First-principles data

- amorphous In71Ga16Zn13 oxide: r²SCAN with HSE06's shift (remark: a learned potential made the glass) refractive index at 633 nm 2.119
- amorphous As29Ge22Se49: r²SCAN with HSE06's shift (remark: a learned potential made the glass) refractive index at 1550 nm 2.930
- amorphous Si75Al19B6 oxide: r²SCAN with HSE06's shift (remark: a learned potential made the glass) theoretical Tauc gap 7.05 eV, refractive index at 633 nm 1.482
- glassy HfO2-Al2O3-TiO2 (molar ratio 82:12.4:5.6): r2SCAN (remark: a learned potential made the glass) static dielectric constant 18.1
- glassy Te45.1As27Ge18Se9.9: r²SCAN+D3 (remark: a learned potential made the glass) formation energy 0.0493 eV/atom
- glassy Ga2O3-Al2O3-SnO2 (molar ratio 50.8:18.6:30.5): r²SCAN+rVV10 (remark: a learned potential made the glass) density 5.213 g/cm³, Young's modulus 135 GPa, mean coordination of the cations 4.89, mean bond length 1.917 Å, formation energy -2.21 eV/atom
- glassy Ga0.36In0.33Sn0.31O1.655: r²SCAN with HSE06's shift (remark: a learned potential made the glass) refractive index at 633 nm 2.031
- glassy Y2O3-La2O3 (33 mol% La2O3, balance Y2O3): r2SCAN (remark: a learned potential made the glass) static dielectric constant 21.0
- glassy As50Se34Ge16: r²SCAN+rVV10 (remark: a learned potential made the glass) density 4.538 g/cm³, Young's modulus 23.3 GPa, mean coordination 2.82, mean bond length 2.447 Å, formation energy -0.0181 eV/atom
- glassy Te50Ga30Si13Ge7: r²SCAN with HSE06's shift (remark: a learned potential made the glass; this method failed a lab check: Tauc gap, between like materials) theoretical Tauc gap 0.972 eV
- glassy Al2O3-HfO2-La2O3 (molar ratio 27.4:51.9:20.7): r2SCAN (remark: a learned potential made the glass) static dielectric constant 17.3
- glassy HfO2-TiO2 (31 mol% TiO2, balance HfO2): r2SCAN (remark: a learned potential made the glass) static dielectric constant 20.8
- glassy Ta2O5-ZnO-TiO2-GeO2 (molar ratio 35.1:25.7:23:16.2): r2SCAN (remark: a learned potential made the glass) static dielectric constant 18.0
- glassy SiO2-MgO-Al2O3-ZnO (molar ratio 58.4:20.5:8.1:13): r²SCAN+rVV10 (remark: a learned potential made the glass) density 2.894 g/cm³, Young's modulus 84.0 GPa, mean coordination of the cations 4.17, mean bond length 1.778 Å, formation energy -2.87 eV/atom
- glassy Si0.88Ba0.12O1.02N0.57: r²SCAN with HSE06's shift (remark: a learned potential made the glass) theoretical Tauc gap 5.21 eV, refractive index at 633 nm 1.683
- glassy HfO2-Ta2O5 (molar ratio 84.4:15.6): r²SCAN+rVV10 (remark: a learned potential made the glass) density 9.164 g/cm³, Young's modulus 141 GPa, mean coordination of the cations 6.39, mean bond length 2.079 Å, formation energy -3.52 eV/atom
- amorphous Sn49Zn26Al18In7 oxide: r²SCAN with HSE06's shift (remark: a learned potential made the glass) refractive index at 633 nm 2.006
- glassy Si60H33O7 (1.896 g/cc): r2SCAN (remark: a learned potential made the glass) static dielectric constant 8.41
- amorphous Si54N41C5 at 2.751 g/cm³: r²SCAN+rVV10 (remark: a learned potential made the glass) Young's modulus 207 GPa, mean bond length 1.898 Å, formation energy -0.635 eV/atom, pressure -4.3 GPa
- amorphous As39Se61: r2SCAN (remark: a learned potential made the glass) static dielectric constant 11.4
- melt-quenched amorphous Zr79Ir21: r2SCAN (remark: a learned potential made the glass) density 8.735 g/cm³, mean coordination 12.4, mean bond length 3.120 Å, formation energy -0.369 eV/atom
- glassy Si0.6B0.25H0.15 (2.359 g/cc): r²SCAN+rVV10 (remark: a learned potential made the glass) Young's modulus 121 GPa, mean coordination 4.51, mean bond length 2.144 Å, formation energy 0.225 eV/atom, pressure 4.1 GPa
- amorphous Si54Mg46 oxynitride with 43% N: r²SCAN+rVV10 (remark: a learned potential made the glass) density 2.848 g/cm³, Young's modulus 131 GPa, mean coordination of the cations 4.27, mean bond length 1.876 Å, formation energy -2.15 eV/atom
- glassy HfO2-La2O3-TiO2 (molar ratio 63.7:25:11.2): r²SCAN+rVV10 (remark: a learned potential made the glass) density 7.497 g/cm³, Young's modulus 100 GPa, mean coordination of the cations 6.36, mean bond length 2.254 Å, formation energy -3.71 eV/atom
- amorphous Ge22S78: r²SCAN+rVV10 (remark: a learned potential made the glass) density 2.386 g/cm³, Young's modulus 10.3 GPa, mean coordination 2.44, mean bond length 2.188 Å, formation energy -0.164 eV/atom
- glassy HfO2-MgO-ZrO2-Nb2O5 (molar ratio 52.1:26.6:14.9:6.4): r2SCAN (remark: a learned potential made the glass) static dielectric constant 18.9
- glassy SiO2-Al2O3 (molar ratio 67.5:32.5): r²SCAN+rVV10 (remark: a learned potential made the glass) density 2.603 g/cm³, Young's modulus 86.5 GPa, mean coordination of the cations 4.19, mean bond length 1.714 Å, formation energy -3.04 eV/atom
- glassy In2O3-Ga2O3-ZnO-GeO2 (molar ratio 50:13.9:23:13.1): r2SCAN (remark: a learned potential made the glass) static dielectric constant 14.3
- glassy Se59As41: r2SCAN (remark: a learned potential made the glass) static dielectric constant 11.9
- glassy S79Si13As8: HSE06 (remark: a learned potential made the glass) theoretical gap without tail states 3.37 eV
- glassy Ge50S39Sn11: r²SCAN with HSE06's shift (remark: a learned potential made the glass) refractive index at 1550 nm 3.859
- glassy Se40Ge39Te21: r²SCAN with HSE06's shift (remark: a learned potential made the glass) refractive index at 1550 nm 3.200